Calculated properties

formula & symmetry & case & method & remark & hole mass (harmonic mean over directions) [m_e] \\
\hline
orthorhombic AlNbO4 & Cmcm & - & TASK & - & 1.392 \\
orthorhombic Mg8SeTe7 & Pmm2 & under uniaxial strain of +3% in the [010] direction & DFT-LDA & - & 0.377 \\
tetragonal CaNa2Se4Si & I-42m & - & WC & - & 0.848 \\
tetragonal BeCu2S4Zr & I-42m & - & DFT-LDA & doubtful & 0.857 \\